wurtzite ZnO (P63mc), Li on Zn's site next to a vacancy of O, charge 0, spin 1/2, about Cs symmetry, nucleus: Zn with 3 O at 1.94 to 1.95 Å, with the most spin, mean of 2 alike
functional: DD-PBE0 on HSE06 geometries
remark: this charge is never the stable one; the isotropic part lacks core polarization
isotropic part of the zinc-67 hyperfine coupling: 120 MHz
Zn-67 anisotropic HFCC A_dip (A∥ = A_iso + 2A_dip): 6.96 MHz

w-aluminium nitride, substitutional Zn on the Al site, charge 0, spin 1/2, about C3v symmetry, nucleus: Zn with 4 N at 1.97 to 2.23 Å, part of the defect, 2.23 Å from the atom with the most spin
functional: DD-PBE0 on HSE06 geometries
remark: the isotropic part lacks core polarization
isotropic part of the zinc-67 hyperfine coupling: -49.3 MHz
Zn-67 anisotropic HFCC A_dip (A∥ = A_iso + 2A_dip): 8.73 MHz

β-Ga2O3 (C2/m), C on O's site next to Zn on Ga's site, charge 0, spin 1/2, on the Ga site with 4 O at a mean 1.84 Å and the O site with 3 Ga at a mean 1.87 Å, about C1 symmetry, nucleus: Zn with 3 O at 1.88 to 1.95 Å and 1 C at 2.15 Å, part of the defect, 2.15 Å from the atom with the most spin
functional: r2SCAN on HSE06 geometries
remark: the isotropic part lacks core polarization
isotropic part of the zinc-67 hyperfine coupling: 67.6 MHz
Zn-67 anisotropic HFCC A_dip (A∥ = A_iso + 2A_dip): 12.0 MHz

rutile SnO2 (P42/mnm), Ga on Sn's site next to Zn on Sn's site, charge -2, spin 1/2, about Cs symmetry, nucleus: Zn with 6 O at 2.04 to 2.29 Å, part of the defect, 2.29 Å from the atom with the most spin
functional: PBEsol on HSE06 geometries
remark: the isotropic part lacks core polarization
isotropic part of the zinc-67 hyperfine coupling: -7.26 MHz
Zn-67 anisotropic HFCC A_dip (A∥ = A_iso + 2A_dip): -0.15 MHz

sapphire (aluminum(III) oxide), defect pair of substitutional Zn on the Al site and substitutional Hf on the Al site, charge -1, spin 1/2, about C1 symmetry, nucleus: Zn with 6 O at 1.91 to 2.25 Å, part of the defect, 2.82 Å from the atom with the most spin
functional: DD-PBE0 on HSE06 geometries
remark: the isotropic part lacks core polarization
isotropic part of the zinc-67 hyperfine coupling: 1.52 MHz
Zn-67 anisotropic HFCC A_dip (A∥ = A_iso + 2A_dip): 0.41 MHz